Simulation summary

With r2SCAN meta-GGA, we obtain for the 193Ir Mössbauer effect in hollandite KIr4O8 in I4/m an electric quadrupole splitting at the iridium nucleus of 1.95 mm/s, an Ir-site V_zz of 11.1 ×10²¹ V/m² and a η of the EFG at Ir of 0.92.